First-principles data

With r²SCAN, we obtain for wurtzite MgS an optical dielectric constant of 3.76, an ionic dielectric constant ε_ion of 2.57, a real part of the refractive index of 1.94, an optical anisotropy Δn of 0.022, a normal-incidence reflectivity from ε_∞ of 0.102 and an electronic contribution to the polarizability of 5.19 Å³ per formula unit. As measured, MgS (B1, Fm-3m) has a refractive index of 2.271 (at 589 nm). As measured, MgS (rock-salt, Fm-3m) has an electronic permittivity of 5.11.

With HSE06, we obtain for BaIn2O4 [P21/c] an optical dielectric constant of 4.10, a real part of the refractive index of 2.03, an optical anisotropy Δn of 0.019, a normal-incidence reflectivity from ε_∞ of 0.115 and an electronic contribution to the polarizability of 12.6 Å³ per formula unit.

Calculations on YN [#194] with HSE06 yield an optical dielectric constant of 5.76, a real part of the refractive index of 2.40, an optical anisotropy Δn of 0.193, a normal-incidence reflectivity from ε_∞ of 0.169 and an electronic contribution to the polarizability of 5.02 Å³ per formula unit.

Calculations on NaPTeO5 [P-1] with r²SCAN yield an optical dielectric constant of 3.26, an ionic dielectric constant ε_ion of 8.41, a real part of the refractive index of 1.80, an optical anisotropy Δn of 0.264, a normal-incidence reflectivity from ε_∞ of 0.082 and an electronic contribution to the polarizability of 10.9 Å³ per formula unit.

With r2SCAN+U and HSE06, we obtain for 2H-CrCuO2 an optical dielectric constant of 5.61, an ionic dielectric constant ε_ion of 2.82, a real part of the refractive index of 2.37, an optical anisotropy Δn of 0.272, a normal-incidence reflectivity from ε_∞ of 0.165 and an electronic contribution to the polarizability of 6.30 Å³ per formula unit.

Calculations on HfAgSi2O7 [#5] with r2SCAN and HSE06 yield an optical dielectric constant of 4.00, a real part of the refractive index of 2.00, an optical anisotropy Δn of 0.270, a normal-incidence reflectivity from ε_∞ of 0.111, an electronic contribution to the polarizability of 16.0 Å³ per formula unit and a highest polar LO phonon frequency of 1126 cm^-1.

Calculations on MoO3 [#63] with r²SCAN yield an optical dielectric constant of 5.08, an ionic dielectric constant ε_ion of 51.4, a real part of the refractive index of 2.25, an optical anisotropy Δn of 0.515, a normal-incidence reflectivity from ε_∞ of 0.148 and an electronic contribution to the polarizability of 7.86 Å³ per formula unit. When MoO3 (Pnma) is measured, the electronic permittivity is 5.31 and the refractive index is 2.3.

With r²SCAN, we obtain for TiAg2CaS4 [#121] an optical dielectric constant of 6.45, an ionic dielectric constant ε_ion of 3.83, a real part of the refractive index of 2.54, an optical anisotropy Δn of 0.115, a normal-incidence reflectivity from ε_∞ of 0.189 and an electronic contribution to the polarizability of 29.9 Å³ per formula unit.